## a free-standing (110) film of 8 cation layers cut from polar orthorhombic (Pca21) HfO2, polar axis c, with 3 H2O taken up on each face per 36 Å² cell
r2SCAN+rVV10 results
remark: not checked against measurements
relative polar displacement (film center/bulk, along P_bulk): 96 %
in-plane polar displacement of cations relative to anions at the film centre (magnitude): 0.276 Å
magnitude of the cation off-centring relative to the anions, perpendicular to the surface, at the centre of the film: 0.000 Å

## the gas-phase reaction SiF(CH3)3 → SiF(CH3)2 + CH3
PBE0-D3(BJ) results
remark: not checked against measurements
ΔrH(298 K): 384.0 kJ/mol
ΔrS(298 K, 1 bar): 172 J/(mol K)